DFT results

Task: estimate the DFT-HSE06 result for a nearest-neighbor V<sub>Al</sub>–Hf<sub>Al</sub> pair in theta-alumina [C2/m] (charge 0, spin 1, on the Al site with 4 O at a mean 1.77 Å and the Al site with 4 O at a mean 1.77 Å, about Cs symmetry, nucleus: Al with 4 O at 1.74 to 1.79 Å, 1.79 Å from the atom with the most spin, mean of 2 alike) (remark: the ground state is unsure).
Answer: e²qQ/h of ²⁷Al -7.01 MHz, quadrupole asymmetry parameter 0.22, integrated spin magnetization in the atom's Voronoi volume -0.002 electrons, atomic s spin population ρ<sub>s</sub> (PAW sphere) -0.003 electrons, net p-electron spin within the atom's projector augmented-wave sphere -0.005 electrons and integrated d spin density inside the atomic PAW sphere 0.002 electrons

Q: What does r²SCAN on HSE06 geometries give for Al on C's site next to B on C's site in C [Fd-3m] (charge -1, spin 1/2, about C3v symmetry, nucleus: Al with 3 C at 1.78 Å and 1 B at 1.86 Å, part of the defect, 1.86 Å from the atom with the most spin)?
A: The e²qQ/h of ²⁷Al is 14.5 MHz and the integrated spin magnetization in the atom's Voronoi volume is 0.168 electrons.

Q: What does PBEsol on HSE06 geometries give for a nearest-neighbor V<sub>Al</sub>–Be<sub>Al</sub> pair in wurtzite aluminum nitride [P6<sub>3</sub>mc] (charge -1, spin 3/2, about Cs symmetry, nucleus: Al with 4 N at 1.87 to 1.89 Å, 5.02 Å from the atom with the most spin) (remark: a state with opposed spins is lower; the ground state is unsure; the sign means little, as η is near 1)?
A: The e²qQ/h of ²⁷Al is -2.91 MHz.

Task: estimate the PBEsol on HSE06 geometries result for Al on La's site next to Y on La's site in hexagonal La2O3 [P-3m1] (charge -1, spin 1/2, about Cs symmetry, nucleus: Al with 4 O at 1.78 to 1.82 Å, 1 Y at 3.19 Å and 2 La at 3.24 Å, part of the defect, 3.19 Å from the atom with the most spin).
Answer: e²qQ/h of ²⁷Al 8.53 MHz and integrated spin magnetization in the atom's Voronoi volume 0.004 electrons